crystal & theory & remark & E$_{m}$^[1-10] (Cl interstitial/interstitialcy) [eV] & E$_{m}$^[11-2] (Cl interstitial/interstitialcy) [eV] \\
\hline
diffusion of chlorine along the Σ3 (111)[1-10] symmetrical tilt grain boundary in body-centered cubic tungsten & r2SCAN & this method missed its lab check & 1.67 & 1.67 \\